nickel monoaluminide (NiAl) [Pm-3m], random substitution of nickel by ruthenium, 24% of Ni sites, equivalent to 11.8 per 100 total lattice sites
functional: r2SCAN on PBEsol geometries
density of states at the Fermi level: 0.42 states/(eV atom)

ZrSi2 [Cmcm], free-standing 1.32 nm diameter [100] nanowire, 30 atoms per repeat, as Zr10Si20
functional: RPBE on rescaled r2SCAN geometries
remark: partly reconstructed from the ideal cut
density of states at the Fermi level: 0.404 states/(eV atom)